DFT results

According to r2SCAN on HSE06 geometries, a vacancy of Hf in HfZrO4 (Pc) (polar orthorhombic phase, Hf and Zr in alternate (001) planes, charge -1, spin 1/2, about C1 symmetry, nucleus: Hf with 7 O at 2.08 to 2.29 Å, 2.98 Å from the atom with the most spin) (remark: the state is in doubt; the isotropic part lacks core polarization) has an isotropic component of the ¹⁷⁷Hf hyperfine tensor of 25.6 MHz and a dipolar ¹⁷⁷Hf hyperfine coupling constant T (A∥ = a_iso + 2T) of 3.88 MHz.

At the DD-PBE0 on HSE06 geometries level, carbon on the oxygen site paired with a vacant oxygen site in baddeleyite-type hafnium oxide (charge +1, spin 1/2, on the O site with 4 Hf at a mean 2.20 Å and the O site with 3 Hf at a mean 2.08 Å, about C1 symmetry, nucleus: Hf with 6 O at 2.05 to 2.28 Å and 1 C at 2.37 Å, 2.37 Å from the atom with the most spin) (remark: this charge is never the stable one; the isotropic part lacks core polarization) shows an isotropic component of the ¹⁷⁷Hf hyperfine tensor of 28.5 MHz and a dipolar ¹⁷⁷Hf hyperfine coupling constant T (A∥ = a_iso + 2T) of 5.60 MHz.